First-principles data

Q: What does PBEsol+DMFT at 600 K give for orthorhombic bismuth chromite?
A: The percentage of magnetic-ion-derived states at the poorer edge of the DMFT gap E<sub>g</sub>, reported as 0 if E<sub>g</sub> is zero or set by a wide band is 73 % and the mean persistent Cr moment (DMFT) is 2.9 Bohr magnetons.

Q: What does r²SCAN+D4 give for C<sub>3</sub>H<sub>2</sub>N<sub>2</sub>Cl<sub>12</sub> (#1)?
A: The cell volume per atom is 23 Å³/atom.

Task: estimate the DFT (r2SCAN) result for SrCoGe (#62).
Answer: heat of formation -0.3 eV per atom

Q: What does hybrid DFT (HSE06) give for Mg<sub>2</sub>SiSe<sub>4</sub> (#82)?
A: The computed band-gap energy is 3.2 eV.

Task: estimate the r²SCAN+U result for NaMnPd2O6 (C2) (remark: the magnetic order is undecided).
Answer: maximum local moment m<sub>max</sub> 3.39 Bohr magnetons, magnetization 0.35 T and ferromagnetic stabilization energy relative to the lowest competing magnetic order 0.0 meV per magnetic atom

Q: What does DFT (r2SCAN) give for RbVF3 (P63/mmc)?
A: The net magnetization is 0.0 μB/atom.

Q: What does hybrid DFT (HSE06) give for NaYbTeBr (#123)?
A: The computed direct band gap is 1.92 eV.

Task: estimate the DFT (r2SCAN) result for Na<sub>2</sub>TlFe<sub>3</sub>O<sub>6</sub> (#1).
Answer: density 4.46 g/cm3 and E<sub>coh</sub> per atom 4.52 eV per atom

Q: What does DFT (r2SCAN) give for Sc<sub>3</sub>Os<sub>3</sub>BeSi<sub>2</sub> (#189)?
A: The density is 9.58 g/cm3, the E<sub>coh</sub> per atom is 6.21 eV per atom and the total DOS at the Fermi energy is 0.669 per eV per atom.

Task: estimate the DFT (r2SCAN) result for K<sub>2</sub>NaPdF<sub>6</sub> (#139).
Answer: computed direct band gap 0.96 eV

Q: What does DFT (PBE) give for La2Ce2Al3O10 (I4/mmm)?
A: The cell volume per atom is 12 Å³/atom.

Task: estimate the DFT (r2SCAN) result for Ba1 O6 Sn1 W1 (P6<sub>3</sub>22).
Answer: cell volume per atom 16 Å³/atom

Q: What does DFT (r2SCAN) give for Cs<sub>3</sub>TlF<sub>6</sub> (#139)?
A: The net magnetization is 0.0 μB/atom.

Task: estimate the r²SCAN+rVV10 result for Sb<sub>2</sub>TeSe<sub>2</sub> (#11).
Answer: density 5.78 g/cm3 and E<sub>coh</sub> per atom 2.92 eV per atom

Q: What does DFT (r2SCAN) give for Li<sub>2</sub>NiGe (#139)?
A: The density is 4.77 g/cm3, the E<sub>coh</sub> per atom is 3.13 eV per atom and the total DOS at the Fermi energy is 0.41 per eV per atom.

Task: estimate the DFT (r2SCAN) result for cobalt oxide hydroxide (CoO(OH)) (#14) (treated as non-magnetic).
Answer: density 5.60 g/cm3 and E<sub>coh</sub> per atom 4.42 eV per atom
Measurements on CoO(OH) (R-3m) find a density of 4.72 g/cm³.